Computed values

Crystal; Space group; Case; Functional; Remark; Static permittivity
RbPtO6I; P312, No. 149; -0.8% biaxial strain in the (11-20) plane; PBEsol; -; 7.2
B3N2P; I-4m2; -; PBEsol; -; 9.8
MgZn5O6; P-3m1; +1% uniaxial strain along [0001], other dimensions held; r2SCAN; -; 22.3
BaMg2As2O8; R-3, No. 148; at 4.5 GPa; r2SCAN; -; 8.3
Sc2InGa2N5; C2/m, No. 12; -; PBEsol; -; 73.1
Ca5TeSe4; Immm, No. 71; at 0.5 GPa; PBEsol; -; 12.3
RbH; P63/mmc; on the lattice of CsH; r2SCAN; -; 10.2
LiLa2AuO2Se2; P-4m2, No. 115; +1.6% biaxial strain in the (001) plane; PBEsol; doubtful; 23.6